Computed values

At the DFT (PBEsol) level, LaAlSi2 (P-3m1) shows a lowest optical-branch frequency at the BZ center (negative for an imaginary mode) of 84.06 cm-1.